{"formula": "Sr5CaSe6", "sg": "C2/m", "case": "(010) surface, ending in Sr2Se2 over SrCaSe2, from the bulk band edges", "xc": "HSE06", "E_vac − E_VBM [eV]": 4.98}
{"formula": "FeVMoO7", "sg": "P-1", "case": "(100) surface, ending in O over O and Fe, from the bulk band edges", "xc": "r²SCAN+U", "E_vac − E_VBM [eV]": 8.03}
{"formula": "rubidium tetrachloromanganate(II) (Rb₂MnCl₄)", "sg": "No. 139", "case": "(001)-oriented surface, Cl termination above Rb, from the bulk band edges", "xc": "r²SCAN+U+rVV10", "E_vac − E_VBM [eV]": 5.62}
{"formula": "BaLa₂O₅Pd", "sg": "No. 127", "case": "(100)-oriented surface, La termination above 2 O, from the bulk band edges", "xc": "r2SCAN", "E_vac − E_VBM [eV]": 1.91}
{"formula": "CoMnO₁₂V₄", "sg": "No. 1", "case": "(011̄)-oriented surface, 2 O termination above CoV₂, from the bulk band edges", "xc": "HSE06", "E_vac − E_VBM [eV]": 8.20}
{"formula": "Cd₂Mg₂Se₃Te", "sg": "No. 5", "case": "(001)-oriented surface, a half layer of Cd termination above Te, from the bulk band edges", "xc": "r²SCAN+rVV10", "E_vac − E_VBM [eV]": 6.05}
{"formula": "stannite Cu2CdSiTe4", "sg": "I-42m", "case": "(101) surface, ending in half a plane of Cd over Te, from the bulk band edges", "xc": "r²SCAN+rVV10", "E_vac − E_VBM [eV]": 4.78}
{"formula": "chromium(II) orthosilicate (Cr₂SiO₄)", "sg": "No. 70", "case": "(111)-oriented surface, Cr termination above O, from the bulk band edges", "xc": "HSE06", "E_vac − E_VBM [eV]": 5.59}
{"formula": "AgInMg₂Te₄", "sg": "No. 121", "case": "(110)-oriented surface, AgInTe₂ termination above Mg₂Te₂, from the bulk band edges", "xc": "HSE06", "E_vac − E_VBM [eV]": 5.95}
{"formula": "HgMg₂Se₄Zn", "sg": "No. 121", "case": "(110)-oriented surface, Se termination above 2 Mg, from the bulk band edges", "xc": "HSE06", "E_vac − E_VBM [eV]": 6.28}
{"formula": "AuRbSe", "sg": "No. 63", "case": "(100)-oriented surface, AuRbSe termination above AuRbSe, from the bulk band edges", "xc": "HSE06", "E_vac − E_VBM [eV]": 4.83}
{"formula": "barium cadmium tantalate (Ba₃CdTa₂O₉)", "sg": "No. 164", "case": "(0001)-oriented surface, a half layer of Cd termination above Ba, from the bulk band edges", "xc": "r2SCAN", "E_vac − E_VBM [eV]": 4.16}
{"formula": "Cs₃S₃Sb", "sg": "No. 198", "case": "(210)-oriented surface, Cs termination above 2 S, from the bulk band edges", "xc": "HSE06", "E_vac − E_VBM [eV]": 4.39}
{"formula": "CaLa₂O₆Ti", "sg": "No. 14", "case": "(010)-oriented surface, O termination above O and LaO, from the bulk band edges", "xc": "r2SCAN", "E_vac − E_VBM [eV]": 6.03}
{"formula": "BaTe2", "sg": "Pnma", "case": "(001) surface, ending in Ba over Te, from the bulk band edges", "xc": "HSE06", "E_vac − E_VBM [eV]": 4.15}
{"formula": "bismuth chromite (BiCrO₃)", "sg": "No. 62", "case": "(100)-oriented surface, 2 O termination above Bi, from the bulk band edges", "xc": "HSE06", "E_vac − E_VBM [eV]": 5.83}